Calculations on a CaZrP(100) slab (P4/nmm, no. 129) (10.3 Å slab) with hybrid DFT (HSE06) yield a vacuum work function of 3.5 eV.
With DFT (PBEsol), we obtain for a SrRuPb2O6(001) slab (P2_1/c, no. 14) (12.4 Å slab) a vacuum work function of 3.9 eV.
With DFT (r2SCAN), we obtain for a Ta2Nb5(110) slab (I4/mmm, no. 139) (11.6 Å slab) a vacuum work function of 4.7 eV.
Calculations on the (001) surface of TaPt4 (I4/m) (11.7 Å film) with r2SCAN+SOC yield a vacuum work function of 5.1 eV.
With DFT-LDA, we obtain for the (001) surface of UMn4P2 (P42/mnm) (3.6 Å film) (remark: doubtful) a vacuum work function of 4.5 eV.
With BEEF-vdW, we obtain for a Fe2IrRh6(100) slab (C2/m, no. 12) (12.4 Å slab) a vacuum work function of 5.1 eV.
Calculations on an atomically thin sheet of OsOCl2 (Immm, no. 71) (3-layer stack) with rev-vdW-DF2 (remark: doubtful) yield a vacuum work function of 5.1 eV.
Measurements on V2O3 (R-3c) find a work function of 4.9 eV (average for clean surface). With DFT (PBEsol), we obtain for the (11-20) surface of corundum-type V2O3 (R-3c) (4.8 Å film) (remark: doubtful) a vacuum work function of 4.1 eV.
With DFT-LDA, we obtain for the (11-20) surface of VGe2 (P6222) (6.3 Å film) a vacuum work function of 4.4 eV.
Calculations on an Y3PdAg2(11-20) slab (P-3m1, no. 164) (10.0 Å slab) with DFT (r2SCAN) yield a vacuum work function of 3.3 eV.
Calculations on a TaPdZn2(110) slab (P4/mmm, no. 123) (10.1 Å slab) with HSE12 yield a vacuum work function of 4.5 eV.
Calculations on the (110) surface of TiNb3 (Fm-3m) (18.4 Å film) with OFR2 yield a vacuum work function of 4.5 eV.
With DFT (r2SCAN), we obtain for a TiAs2-type HfSb2(010) slab (3.7 Å slab) a vacuum work function of 4.1 eV.
With DFT (r2SCAN), we obtain for a BaNi3Ga2(100) slab (P-1, no. 2) (8.2 Å slab) a vacuum work function of 2.8 eV.
With hybrid DFT (HSE06), we obtain for a Sc2Ta3C4(001) slab (C2/m, no. 12) (13.7 Å slab) a vacuum work function of 2.6 eV.
Calculations on a Sc3Pd7(100) slab (C2/m, no. 12) (14.1 Å slab) with DFT (r2SCAN) yield a vacuum work function of 3.7 eV.